Calculated properties

r²SCAN with semicore states predicts that an O atom (bonded to 1 In and 2 Ga at 1.86 to 2.33 Å) in non-crystalline In-Ga oxide of metal composition In:Ga = 1:1 (defect-free, melt-quenched sample 6) (remark: such values missed their lab check; a learned potential made the glass) has a ¹⁷O quadrupolar coupling constant C_Q of 5.11 MHz.
HSE gives vanadium substituting for zinc in zinc monoxide (μ_tot(q = +2) = 1 μB, μ_tot(q = +1) = 2 μB) a (+1/+2) CTL above the VBM of 1.40 eV and a (+1/+2) CTL below the CBM of 1.14 eV.
rev-vdW-DF2 gives a bilayer of GaSe-type Ga2SSe (Se-Ga-Ga-S from the bottom) on ZrS2 in AbC AccA stacking (sites lettered from the bottom, anions in capitals, strained to a common lattice) (remark: not checked against measurements; sensitive to the choice of valence shells) a spacing of the atomic planes bounding the van der Waals gap of 3.066 Å.
PBE0-D3(BJ)//ωB97X-D3(BJ) gives the metathesis reaction NbH2Cl3 + AlH3 → NbH3Cl2 + AlH2Cl in the gas phase (remark: not checked against measurements) a molar reaction enthalpy Δ_rH at T = 298 K of -32.0 kJ mol⁻¹.